## MnGeO4 (Pmn21)
r2SCAN results
volume: 9 Å3/atom

## Hf4C3 (C2/m), spin-orbit: if heavy
Ziman's formula (on r2SCAN's electron-phonon coupling, with PBEsol's spin-orbit correction) results
relative increase in electron-phonon resistivity with temperature at 300 K in r²SCAN (spin-orbit correction included, if any): 0.456 % per K

## NaCoPtO4 (P4122), (210) surface plane, no spin
r2SCAN results
remark: may be polar
surface energy per unit area: 1.6 J m⁻²

## CuIn3P2Te2 (P-4m2)
HSE06 results
calculated VBM–CBM gap: 0.8 eV

## NaSr2Ta3O9 (P-3c1)
r2SCAN results
density ρ: 7.68 g cm⁻³
signed distance to the hull of all other phases (positive above): 24 meV atom⁻¹
atomization energy per atom: 6.68 eV/atom
Fermi-level density of states: 0.19 per eV per atom

## Li16Cu32GaGe3Si12 (Im-3m)
PBEsol results
E_form: -0.2 eV/atom

## Cu2Nb4O11 (Cc)
r2SCAN results
density ρ: 5.30 g cm⁻³
signed distance to the hull of all other phases (positive above): 39 meV atom⁻¹
atomization energy per atom: 6.24 eV/atom

## 2H-NbTe2
r2SCAN+rVV10 results
shear modulus: 22 GPa
elastic modulus: 53 GPa